Task: estimate the rev-vdW-DF2 result for the reaction Al(N(CH3)2)Cl* → Al(N(CH3)2)* + Cl* on Al/Cu-terminated θ-CuAl2(101).
Answer: r(Al···Cl) of the scissile bond in the transition structure 3.01 Å, TS imaginary mode frequency with a frozen slab (absolute value) 92 cm^-1, total net Bader charge of the adsorbed species in the TS geometry -0.61 e and ΔE_ZPE‡ for the forward reaction -0.03 eV

Task: estimate the rev-vdW-DF2 result for AlH₃Cl* → AlH₃* + Cl* on the Al-terminated Ni₂Al₃(101̄1) surface.
Answer: r(Al···Cl) of the scissile bond in the transition structure 2.88 Å, TS imaginary mode frequency with a frozen slab (absolute value) 43 cm^-1, total net Bader charge of the adsorbed species in the TS geometry -1.35 e and ΔE_ZPE‡ for the forward reaction -0.04 eV